DFT results

m-HfO2(-111) with surface chlorine in both bridging (6.9 nm⁻²) and terminal (2.3 nm⁻²) positions, MoF6 adsorbed, 1.31 nm² slab cell, gas phase at 10 Pa; transition-state theory on rev-vdW-DF2//r2SCAN+rVV10 (remark: not checked against measurements; includes the strain of a crowded layer); log10 of the equilibrium fractional coverage by the intact molecule, ignoring reactions (250 °C): -9.7